Computed values

Calculations on rock salt SY with RPBE + Boltzmann transport (remark: the same calculation in r2SCAN missed its lab check; the mean free path is too short for Boltzmann transport to be reliable) yield an electron mean free path at 295 K, as ρλ over the phonon-limited resistivity of 3.39 nm and a current-weighted electron mean free path at 295 K of 3.46 nm.

With RPBE + Boltzmann transport, we obtain for YAu2 in I4/mmm (remark: the same calculation in r2SCAN missed its lab check) an electron mean free path at 295 K, as ρλ over the phonon-limited resistivity (along a) of 13.3 nm, an electron mean free path at 295 K, as ρλ over the phonon-limited resistivity (along c) of 14.5 nm, a current-weighted electron mean free path at 295 K (along a) of 14.4 nm and a current-weighted electron mean free path at 295 K (along c) of 15.2 nm.

With r2SCAN + spin-orbit coupling + Boltzmann transport, we obtain for GeRh3Y2 in R-3m, No. 166 (remark: the same calculation in r2SCAN missed its lab check) an electron mean free path at 295 K, as ρλ over the phonon-limited resistivity (along a) of 4.90 nm, an electron mean free path at 295 K, as ρλ over the phonon-limited resistivity (along c) of 4.92 nm, a current-weighted electron mean free path at 295 K (along a) of 5.78 nm and a current-weighted electron mean free path at 295 K (along c) of 5.26 nm.

Calculations on L12 Al3Zr in Pm-3m with r2SCAN + Boltzmann transport (remark: this method missed its lab check) yield an electron mean free path at 295 K, as ρλ over the phonon-limited resistivity of 9.91 nm and a current-weighted electron mean free path at 295 K of 10.4 nm.

Calculations on Be2Cu in Fd-3m, No. 227 with RPBE + Boltzmann transport (remark: the same calculation in r2SCAN missed its lab check) yield an electron mean free path at 295 K, as ρλ over the phonon-limited resistivity of 24.5 nm and a current-weighted electron mean free path at 295 K of 26.6 nm.

With r2SCAN + Boltzmann transport, we obtain for BTa in Cmcm, No. 63 (remark: this method missed its lab check) an electron mean free path at 295 K, as ρλ over the phonon-limited resistivity (along a) of 16.6 nm, an electron mean free path at 295 K, as ρλ over the phonon-limited resistivity (along b) of 16.1 nm, an electron mean free path at 295 K, as ρλ over the phonon-limited resistivity (along c) of 16.7 nm, a current-weighted electron mean free path at 295 K (along a) of 18.2 nm, a current-weighted electron mean free path at 295 K (along b) of 17.6 nm and a current-weighted electron mean free path at 295 K (along c) of 18.1 nm.

With r2SCAN + spin-orbit coupling + Boltzmann transport, we obtain for L10 PdZn in P4/mmm, No. 123 (remark: the same calculation in r2SCAN missed its lab check) an electron mean free path at 295 K, as ρλ over the phonon-limited resistivity (along a) of 29.5 nm, an electron mean free path at 295 K, as ρλ over the phonon-limited resistivity (along c) of 27.3 nm, a current-weighted electron mean free path at 295 K (along a) of 32.1 nm and a current-weighted electron mean free path at 295 K (along c) of 30.1 nm.

With PBEsol + Boltzmann transport, we obtain for CaNi2P2 in I4/mmm, No. 139 (remark: the same calculation in r2SCAN missed its lab check) an electron mean free path at 295 K, as ρλ over the phonon-limited resistivity (along a) of 8.52 nm, an electron mean free path at 295 K, as ρλ over the phonon-limited resistivity (along c) of 12.1 nm, a current-weighted electron mean free path at 295 K (along a) of 10.4 nm and a current-weighted electron mean free path at 295 K (along c) of 13.2 nm.

Calculations on δ-Pd2Al3 in P-3m1 with r2SCAN + Boltzmann transport (remark: this method missed its lab check) yield an electron mean free path at 295 K, as ρλ over the phonon-limited resistivity (along a) of 23.2 nm, an electron mean free path at 295 K, as ρλ over the phonon-limited resistivity (along c) of 25.4 nm, a current-weighted electron mean free path at 295 K (along a) of 25.1 nm and a current-weighted electron mean free path at 295 K (along c) of 27.9 nm.

With RPBE + Boltzmann transport, we obtain for Pd2Si2Y in I4/mmm, No. 139 (remark: the same calculation in r2SCAN missed its lab check) an electron mean free path at 295 K, as ρλ over the phonon-limited resistivity (along a) of 6.70 nm, an electron mean free path at 295 K, as ρλ over the phonon-limited resistivity (along c) of 8.26 nm, a current-weighted electron mean free path at 295 K (along a) of 7.68 nm and a current-weighted electron mean free path at 295 K (along c) of 8.83 nm.

With r2SCAN + Boltzmann transport, we obtain for CaCu5 in P6/mmm, No. 191 (remark: this method missed its lab check) an electron mean free path at 295 K, as ρλ over the phonon-limited resistivity (along a) of 17.1 nm, an electron mean free path at 295 K, as ρλ over the phonon-limited resistivity (along c) of 17.5 nm, a current-weighted electron mean free path at 295 K (along a) of 19.3 nm and a current-weighted electron mean free path at 295 K (along c) of 17.8 nm.

With PBEsol + Boltzmann transport, we obtain for cuprostibite (Cu2Sb) (remark: the same calculation in r2SCAN missed its lab check) an electron mean free path at 295 K, as ρλ over the phonon-limited resistivity (along a) of 12.4 nm, an electron mean free path at 295 K, as ρλ over the phonon-limited resistivity (along c) of 12.5 nm, a current-weighted electron mean free path at 295 K (along a) of 13.0 nm and a current-weighted electron mean free path at 295 K (along c) of 13.1 nm.